| Compound | Symmetry | System | Method | Remark | Result |
|---|---|---|---|---|---|
| trigonal TiVRuC | P-3m1 | - | optB86b-vdW | - | electronic DOS in a window of about ±0.2 eV centered on the Fermi energy 0.702 states/eV per atom |
| tetragonal LuInGa2N4 | I-4 | - | DFT (r2SCAN) | - | density 7.428 g/cm³; average nearest-neighbor distance ⟨dNN⟩ 2.018 Å; a-axis lattice constant 4.824 Å; c 9.324 Å; average nearest-neighbor distance at the 4-coordinate Lu site 2.182 Å |
| rhombohedral Cd5SSeTe3 | R3m | uniaxial strain ε = +1.6% along [0001] | r²SCAN+rVV10 | - | computed energy gap 0.46 eV |
| Na2HgSiS2Se2 | Fmm2 | - | DFT (r2SCAN) | doubtful | harmonic mean of the directional hole effective masses 1.043 mₑ |
| trigonal Cu3AlNi2 | P3m1 | - | DFT (PBEsol) | - | volume 11.5 Å3/atom |
| cubic Sr2RuAlO6 | Fm-3m | - | LDA (VWN) | not the ground state | electronic DOS in a window of about ±0.2 eV centered on the Fermi energy 0.499 states/eV per atom; spin polarization near the Fermi level -2.75 %; largest atomic spin magnetic moment 0.887 μB |
| tetragonal AlB4N5 | I-4m2 | -1.5% isotropic strain within the (001) plane | hybrid DFT (HSE06) | - | computed energy gap 4.55 eV |
| tetragonal AgAlSnS4 | I-4 | - | DFT (r2SCAN) | - | computed smallest valence-to-conduction band gap at the same k-point 2.201 eV |